Computed values

At the r2SCAN+rVV10 level, Sr3As2 (space group Pnma) shows a Sr RMS displacement per axis at 298 K of 0.108 Å and an As RMS displacement per axis at 298 K of 0.102 Å.
According to r2SCAN+U, cubic Ba₂MnHfO₆ (space group Fm-3m) has a Ba RMS displacement per axis at 298 K of 0.067 Å, a Mn RMS displacement per axis at 298 K of 0.050 Å, a Hf RMS displacement per axis at 298 K of 0.052 Å and an O RMS displacement per axis at 298 K of 0.073 Å.
According to DFT (r2SCAN), hexagonal Ba₅(PO₄)₃Br (space group P6₃/m) has a Ba RMS displacement per axis at 298 K of 0.095 Å, a P RMS displacement per axis at 298 K of 0.083 Å, an O RMS displacement per axis at 298 K of 0.118 Å and a Br RMS displacement per axis at 298 K of 0.105 Å.
At the DFT (r2SCAN) level, tetragonal BeIn₂S₄ (space group I-42m) shows a Be RMS displacement per axis at 298 K of 0.110 Å, an In RMS displacement per axis at 298 K of 0.103 Å and a S RMS displacement per axis at 298 K of 0.105 Å.
At the DFT (r2SCAN) level, CuMg14AlO16 (space group Pmmm) shows a Cu RMS displacement per axis at 298 K of 0.097 Å, a Mg RMS displacement per axis at 298 K of 0.065 Å, an Al RMS displacement per axis at 298 K of 0.078 Å and an O RMS displacement per axis at 298 K of 0.065 Å.
According to r2SCAN+rVV10, cubic ZnMnCr₄Te₈ (space group F-43m) has a Zn RMS displacement per axis at 298 K of 0.108 Å, a Mn RMS displacement per axis at 298 K of 0.103 Å, a Cr RMS displacement per axis at 298 K of 0.091 Å and a Te RMS displacement per axis at 298 K of 0.094 Å.
At the DFT (r2SCAN) level, tetragonal Mn₃Pt (space group P-4m2) shows a Mn RMS displacement per axis at 298 K of 0.078 Å and a Pt RMS displacement per axis at 298 K of 0.071 Å.
According to DFT (r2SCAN), hexagonal SrCoOSe (space group P6₃mc) has a Sr RMS displacement per axis at 298 K of 0.096 Å, a Co RMS displacement per axis at 298 K of 0.096 Å, an O RMS displacement per axis at 298 K of 0.100 Å and a Se RMS displacement per axis at 298 K of 0.093 Å.